At the r²SCAN+rVV10 level, (cyclopentadienyl)tris(dimethylamido)zirconium adsorbed on a full inhibitor layer of (dimethylamino)trimethylsilane (bound by SiMe3(NMe2) → SiC5H14N* + ½ H2; 2.0 per nm²) on clean W(110) (1.48 nm² supercell) shows a nearest-neighbour distance from the molecule's Zr to inhibitor H of 3.30 Å, a z(Zr, precursor) − z(top heavy atom, undisturbed layer) of 2.4 Å and a net Bader charge of the adsorbed molecule of 0.01 e.